Calculated properties

[DFT-PBEsol] YAl2N3 (P-3m1): calculated band gap = 0.5 eV